oxygen-vacancy–hydrogen complex near the interface of an amorphous SiO₂ film on amorphous InGaZnO₄, depth in a-SiO₂ = 1.6 Å, relative to interface 1 by HISS (remark: one site in one model; the passivant doesn't stay bonded at the defect; an unsure charge correction; not checked against measurements) → passivation reaction energy (negative if exothermic) exchanging atoms with H2 molecules (Fermi level at mid-gap of amorphous InGaZnO4) -1.26 eV
regular silicon-silicon bond with extra hydrogen close to the interface between SiO₂ and Si(001) (model 3), 1.6 angstroms inside the silicon from interface 1 by HISS (remark: one site in one model; the passivant doesn't stay bonded at the defect; the defect moves or rebonds away from this site; not checked against measurements) → passivation reaction energy (negative if exothermic) exchanging atoms with H2 molecules (Fermi level at mid-gap of Si) 0.39 eV